1. Y7Ru2Se2 (Imm2): r2SCAN density of electronic states at ε_F 0.54 per eV per atom
2. NaCe4N5 (C2/m): r2SCAN density of electronic states at ε_F 0.93 per eV per atom
3. monoclinic Sc3Hf4N8 (scandium hafnium nitride) (C2/m, #12): r2SCAN density of electronic states at ε_F 0.11 per eV per atom
4. orthorhombic Nb13V3 intermetallic (Amm2, #38): r2SCAN density of electronic states at ε_F 1.02 per eV per atom